Mg₄P₆N₁₂Te (I4̄3m, No. 217); r²SCAN; electron effective mass: 0.45 m_e
Ti4Fe3Co2 (P-3m1); r²SCAN; unscreened plasma energy of free electrons: 3.52 eV; least unscreened plasma energy over polarisations: 3.31 eV; lowest plasmon: 15.59 eV; sunlight absorbed by an opaque piece: 44 %; daylight through a 10 nm film: 20 %; width of hyperbolic range: 0.00 eV
TaPtCu (P6̄m2, No. 187); r²SCAN; mean Bader basin volume (Ta): 13.4 Å³; mean Bader basin volume (Pt): 18.8 Å³; mean Bader basin volume (Cu): 12.1 Å³
potassium octafluororhenate(VI) (Pnma, No. 62); r²SCAN; electron mass (along b): 9.4 m_e
CsRbTcF6 (P-31c); r²SCAN; mean spins with what they induce (Tc): 3 μB
lanthanum selenate (R3̄c, No. 167); r²SCAN; hole mass (in the ab plane): 11 m_e; hole mass (along c): 8.6 m_e
ZnPaMo₂O₈ (I4̄, No. 82); r²SCAN+U shifted to the HSE06 gap; refractive index at 589 nm (across c): 2.66; refractive index at 589 nm (along c): 2.72
BaNi₂In₅ (Immm, No. 71); r²SCAN; elastic constant (C11): 110 GPa; elastic constant (C12): 45.1 GPa; elastic constant (C13): 28.9 GPa; elastic constant (C22): 122 GPa; elastic constant (C23): 47.9 GPa; elastic constant (C33): 90.3 GPa